Simulation summary

crystal  space group  method  volume [Å³ per atom]
rock-salt ZrB  Fm-3m  DFT (PBE)  15